We ran optB88-vdW//rev-vdW-DF2 on the reaction CH<sub>2</sub>CHO* + O* → CH<sub>2</sub>CO* + OH* on the Ru(0001) surface (remark: the same calculation in rev-vdW-DF2 missed its lab check) and found that its E<sub>act</sub> vs. separately adsorbed reactants is 1.44 eV.
When the reaction MoO(OH)I2* + H* → MoOI2* + H2O* on Mo(110) is calculated with optB88-vdW//rev-vdW-DF2 (remark: the same calculation in rev-vdW-DF2 missed its lab check; only an estimate, as no saddle converged; further bonds break past the saddle), the E<sub>act</sub> vs. separately adsorbed reactants is 1.37 eV.